| compound | case | functional | remark | energy of the heaped or upright form less the flat-lying form [eV] |
|---|---|---|---|---|
| adsorbed Nb4 cluster on an α-cristobalite SiO2(101) slab with areal densities of 2.4 nm⁻² for OSi(CH3)3 and 2.4 nm⁻² for OH | no chemical reaction with the support | HSE06+D3(BJ)//r2SCAN+rVV10 | the same calculation in r2SCAN+rVV10 missed its lab check; may include a change of the surface itself; an atom lies within the surface; the two forms lie at unlike depths, so it's no preference of shape; rests on an intact structure that is metastable against reacting with the surface | -0.27 |
| Nb_6 supported on non-terminated Si(100) with a p(2×2) buckled-dimer structure | no chemical reaction with the support | PBEsol | the same calculation in r2SCAN+rVV10 missed its lab check; an atom lies within the surface; rests on an intact structure that is metastable against reacting with the surface; the flat form isn't level | 0.26 |
| cluster of 5 Ta atoms on a MoSe2 monolayer | no chemical reaction with the support | rev-vdW-DF2 | the same calculation in r2SCAN+rVV10 missed its lab check; a larger cell may hold a lower, longer shape; rests on an intact structure that is metastable against reacting with the surface; the flat form isn't level | -1.93 |
| adsorbed tin cluster of 6 atoms on clean TaC(100) | no chemical reaction with the support | PBEsol | the same calculation in r2SCAN+rVV10 missed its lab check; a larger cell may hold a lower, longer shape | 0.65 |
| adsorbed gold cluster of 4 atoms on clean RuAl(110) | no chemical reaction with the support | r2SCAN+rVV10 | this method missed its lab check; a larger cell may hold a lower, longer shape; the program warned about an electronic state; the slab's magnetism may be an artefact | 0.73 |
| a 2-atom Au cluster on bare NiAl(110) | unreacted with the surface | r2SCAN+rVV10 | this method missed its lab check | 1.72 |
| 2-atom Sb cluster on clean beta-phase Si3N4(0001) | no chemical reaction with the support | PBEsol | the same calculation in r2SCAN+rVV10 missed its lab check; the surface is metastable, as it has a lower form | 3.17 |
| 4-atom Re nanocluster on the hydroxylated α-Al2O3(0001) surface carrying 15.3 bridging OH per nm² | no chemical reaction with the support | rev-vdW-DF2 | the same calculation in r2SCAN+rVV10 missed its lab check; the flat form isn't level | -0.24 |
| cluster of 6 Re atoms on a MoS2 monolayer | no chemical reaction with the support | PBEsol | the same calculation in r2SCAN+rVV10 missed its lab check | -3.10 |
| a 3-atom Zn cluster on Ru(0001), with a quarter layer of O in hcp hollows (2×2) | unreacted with the surface | PBEsol | the same calculation in r2SCAN+rVV10 missed its lab check | 2.14 |
| adsorbed Bi6 cluster on the basal plane of monolayer 1T-PtSe2 | no chemical reaction with the support | r2SCAN+rVV10 | this method missed its lab check | -1.95 |
| a 4-atom Mg cluster on hydroxylated monoclinic HfO2(-111), with 2.3 terminal OH and 2.3 bridging OH per nm² | unreacted with the surface | rev-vdW-DF2 | the same calculation in r2SCAN+rVV10 missed its lab check; may include a change of the surface itself | 0.23 |
| a 4-atom Nb cluster on monolayer MoTe2 | unreacted with the surface | HSE06+D3(BJ)//r2SCAN+rVV10 | the same calculation in r2SCAN+rVV10 missed its lab check; the program warned about an electronic state | -0.69 |